Computed values

Pd<sub>2</sub>Sr<sub>8</sub>P [#12] was studied in r2SCAN+rVV10, where its nearest neighbours (Sr–P) equals 2.91 Å and its nearest neighbours (Sr–Pd) equals 2.96 Å. Ag<sub>15</sub>Mg<sub>2</sub>Sr<sub>2</sub> [#166] was studied in DFT (r2SCAN), where its plasma frequency equals 5.78 eV, its rms Fermi velocity equals 8.61 ×10⁵ m/s, its resistivity times mean free path equals 13.2 ×10⁻¹⁶ Ω m², its lowest plasma frequency equals 5.57 eV, its highest plasma frequency equals 6.18 eV and its resistivity times mean free path along best axis equals 12.1 ×10⁻¹⁶ Ω m². In<sub>7</sub>Cu<sub>5</sub>Y [#44] was studied in DFT (r2SCAN), where its mean Bader charge (Y) equals 1.54 e, its mean Bader charge (Cu) equals -0.25 e and its mean Bader charge (In) equals -0.04 e. Nb<sub>2</sub>Se<sub>9</sub> [#2] was studied in r2SCAN+rVV10, where its elastic constant (C44) equals 17.6 GPa, its elastic constant (C55) equals 13.2 GPa, its elastic constant (C66) equals 13.9 GPa, its elastic constant (C14) equals 4.2 GPa, its elastic constant (C15) equals 9.8 GPa and its elastic constant (C16) equals 7.6 GPa. K2TlGa3F12 [R-3m] was studied in DFT (r2SCAN), where its field gradient Vzz (K) equals -1.55 ×10²¹ V/m², its field gradient's asymmetry (K) equals 0.00, its quadrupole coupling size (K) equals 2.26 MHz, its highest NQR line (K) equals 1.13 MHz, its field gradient Vzz (Tl) equals 5.94 ×10²¹ V/m² and its field gradient's asymmetry (Tl) equals 0.00. Mg2PtSi2 [C2/m] was studied in DFT (r2SCAN), where its plasma frequency equals 4.48 eV, its rms Fermi velocity equals 7.37 ×10⁵ m/s, its resistivity times mean free path equals 19.2 ×10⁻¹⁶ Ω m², its lowest plasma frequency equals 3.23 eV, its highest plasma frequency equals 5.64 eV and its resistivity times mean free path along best axis equals 13.0 ×10⁻¹⁶ Ω m². Within DFT (r2SCAN), AlZnLa [#44] is found to have a formation energy of -0.48 eV/atom. Within DFT (r2SCAN), AuNi<sub>4</sub>Sc [#216] is found to have a mean Bader charge (Sc) of 1.64 e, a mean Bader charge (Ni) of -0.23 e and a mean Bader charge (Au) of -0.73 e.